Simulation summary

Compound; Symmetry; Case; Theory; Remark; Result
InP; F-43m; ordered alloy with Te substituting for 1 of 8 P atoms, neutral In8P7Te supercell, space group F-43m, uniaxial tension along [111], all other stress components relaxed; PBEsol; -; "true tensile stress (at 1% tensile strain) 0.57 GPa; true tensile stress (at 2.5% tensile strain) 1.60 GPa; true tensile stress (at 5% tensile strain) 3.42 GPa; true tensile stress (at 7.5% tensile strain) 5.29 GPa; true tensile stress (at 10% tensile strain) 7.01 GPa; true tensile stress (at 12.5% tensile strain) 8.46 GPa"
amorphous InGaZnO_x (In/Ga/Zn molar ratio 3/2/1); -; "O atom (of a hydroxyl; neighbours Zn at 2.00 Å (which has 4 O), In at 2.26 Å (5 O), In at 2.34 Å (6 O); H at 0.980 Å; 0.98 Å from the defect) at interstitial H (charge -1; as a hydroxyl; nearest metals In at 2.4 Å, Zn at 2.4 Å, In at 2.5 Å, Ga at 2.6 Å and In at 3.1 Å)"; r2SCAN; "such values missed their lab check; a learned potential made the glass; metals trap two of the electrons, and in HSE06 such forms are almost never as stable as charge +1"; "quadrupole coupling C_Q of ¹⁷O -4.83 MHz; field-gradient asymmetry η 0.60"
Al(N(CH3)2)2(ads) → Al(N(CH3)2)(ads) + N(CH3)2(ads) on Ni2Al3(10-11), Al termination; -; -; rev-vdW-DF2; -; "Al-N distance in the transition state (breaking bond) 2.97 Å; magnitude of the transition state's imaginary frequency (rigid slab) 95 cm-1; net Bader charge on the adsorbate in the transition state -1.26 e; zero-point correction to the forward barrier -0.09 eV"
initially bare α-Al2O3(0001), after replacing 2.9 O per nm² by S; -; cell area 1.37 nm²; RPBE//r²SCAN+rVV10; a rebuilt layer, which a real surface needn't reach; shift of the vacuum level from the unmodified surface (against the potential deep in the slab) 2.29 eV